Computed values

## tantalum hemihydride [P42, #77]
r2SCAN results
computed bandgap energy: 0.0 eV

## I6BrCl [P-1, #2]
HSE06 results
computed bandgap energy: 1.8 eV

## Hg2CuAsSe4 [Cm, #8]
HSE06 results
computed bandgap energy: 1.5 eV

## Si2O3(SO4) [P41212]
HSE06 results
computed bandgap energy: 7.4 eV

## Pb2Au4SeS3 [C2]
HSE06 results
computed bandgap energy: 1.9 eV

## Tm2TeS2 [Immm, #71]
HSE06 results
remark: 4f levels left out
computed bandgap energy: 2.5 eV

## Mn2Li9P4Cl [I4/m, #87]
r2SCAN+rVV10 results
computed bandgap energy: 1.6 eV

## PbInRb [P4/nmm, #129]
r2SCAN results
computed bandgap energy: 0.0 eV